Simulation summary

Formula & Case & Theory & Remark & ΔEB(Ga 1s, initial state) with respect to the pristine-film Ga average [eV] & Initial-state contribution to the Ga 1s binding energy shift, referenced to the same atom with no defect present [eV] \\
\hline
amorphous indium gallium oxide with an atomic In:Ga ratio of 1:5 & Ga atom (neighbours O at 1.82, 1.84 and 1.87 Å; H at 1.58 Å; nearest metal Ga at 3.02 Å; 1.58 Å from the defect) at an O vacancy holding one H (charge +1; as H on metal; the missing O was bonded to 3 Ga; nearest metals Ga at 1.5 Å, Ga at 1.9 Å, Ga at 3.4 Å, Ga at 3.6 Å and Ga at 3.6 Å) & DFT-r2SCAN & not checked against measurements; a learned potential made the glass; includes a lasting rearrangement of the glass; without the cell's charged background, about 0.2 eV higher per unit of positive charge; with the core hole its sign may differ & 0.43 & 0.07 \\